crystal, space group, system, theory, remark, result
In2SbTe, P4/mmm, -, DFT-LDA, without LO-TO splitting, highest zone-center phonon 141 cm⁻¹
Ba3Zn2, P-3m1, -, r2SCAN meta-GGA, -, volume 40.4 Å³ per atom
Ga2SiSe, I-42d, -1% biaxial strain in the (100) plane, DFT (PBEsol), -, lowest optical phonon at the zone centre (negative if imaginary) 65.15 cm⁻¹
Be2Hg4TeSe5, Cm, -, r2SCAN meta-GGA, -, hole mass (harmonic mean over directions) 0.169 m_e; highest zone-centre vibration of the computed cell 480.2 cm⁻¹; energy of mixing from BeHg2Te3 and BeHg2Se3 in the Cmc21 structure 11.49 meV/atom